Task: estimate the r2SCAN+rVV10 result for a top Mg atom (originally bonded to 5 O) carrying 2 Cl and 1 en (the surface has 2 H on its O atoms; en = ethylenediamine) on bare MgO(100) surface (1.41 nm² cell) (remark: a state may be metastable).
Answer: Bader charge on Mg 1.74 e, total net charge on the ligands (Bader) -1.72 e, Mg atom outward displacement 1.15 Å, d_min(Mg–surface) 1.99 Å and CN of Mg to the surface (remaining bonds, excluding ligands) 2